{"compound": "LaH2F", "space_group": "#191", "system": "substitutional oxygen on the hydrogen site (OH), 12.5% O doping", "method": "HSEsol", "remark": "doubtful: the moment doesn't fit the electron count, so bands are partly filled on this k-mesh", "computed widest DOS gap near the Fermi level E_F [eV]": 2.949, "computed HOMO-LUMO energy gap ΔE_HL [eV]": 0.000, "total magnetic moment per cell [Bohr magnetons]": 0.777, "maximum local spin moment [Bohr magnetons]": 0.145}
{"compound": "GST225 (Ge2Sb2Te5)", "space_group": "#8", "method": "DFT-PBEsol", "volume [Å³/atom]": 30}